First-principles data

| Crystal | Symmetry | System | Method | Remark | Formation energy E_f [eV] |
|---|---|---|---|---|---|
| Ga3InTe2S2 | P3m1 | neutral S antisite on the Te site (site 1 of 2), 32-atom supercell, referenced to the pure elements | DFT (LDA) | doubtful: it includes the strain energy of another functional's geometry | -0.8 |
| Sn2GeSi9 | P31m | neutral interstitial Cu atom, 36-atom supercell, referenced to the pure elements | DFT-r2SCAN | - | 1.5 |